DFT results

| Compound | System | Method | Remark | Result |
|---|---|---|---|---|
| α-cristobalite SiO$_2$ (101) with silanol number α$_{OH}$ = 4.9 nm⁻² (single silanols) | surface O atom (bonded to Si, and to Al of the adsorbate; level with the adsorbate-free surface's top heavy atom) beside reacted Al(NMe2)3 (turned into C6H19AlN3 (with H from the slab, on O)), θ = 0.61 nm⁻² | HSE06 ΔSCF on r²SCAN+rVV10 geometries | its lab check passed, but had no case like this; other products may be lower | O 1s binding energy (referenced to the vacuum level of the adsorbate-free surface, calibrated to one measured line) 536.69 eV; O 1s core-level shift with respect to the substrate line -1.26 eV |
| amorphous-phase InGaZnO$_4$ | O atom (bonded to 3 In; 3.19 Å from the defect) at an O vacancy holding one H (charge -1; as H on metal; the missing O was bonded to 2 In and 1 Ga; nearest metals In at 1.9 Å, In at 2.5 Å, Ga at 3.1 Å, Ga at 3.7 Å and Ga at 3.8 Å) | HSE06 on r²SCAN geometries | such values missed their lab check; a learned potential made the glass; it may ionize in a larger cell; metals trap two of the electrons, and in HSE06 such forms are almost never as stable as charge +1; the sign means little, as η is near 1 | ¹⁷O quadrupolar coupling constant C_Q 5.35 MHz |
| diffusion of the Al interstitial or interstitialcy along the Σ5 (001) twist grain boundary in diamond-cubic Si | in the +1 charge state | DFT-HSE06 | not checked against measurements; no finite-size charge correction; not relaxed in its magnetic state | excess migration barrier over bulk for the easiest direction 0.40 eV |
| chlorinated monoclinic HfO2(-111), with 9.2 Cl per nm² | reaction Hf* + 4 Cl* + 4 Hhfac(g) → Hf vacancy + Hf(hfac)4(g) + 4 HCl(g) at a top Hf atom (originally bonded to 4 O and 3 Cl), 1.31 nm² cell | r²SCAN+rVV10 | this method missed its lab check on which materials etch; includes the strain of a crowded layer; may include a rearrangement of the surface | energy change of the overall reaction per etched atom 0.02 eV |
| F-covered Ru(0001) (8.9 F atoms per nm² on the terrace) | etch step *RuF3 + *F → RuF4(g) (the Ru is an adatom, and takes F from the terrace), cell area 1.01 nm² | rev-vdW-DF2//r²SCAN+rVV10 | not checked against measurements; the open-shell product is less sure; the path was followed in a higher electronic state | desorption energy of the gaseous reaction product 3.06 eV |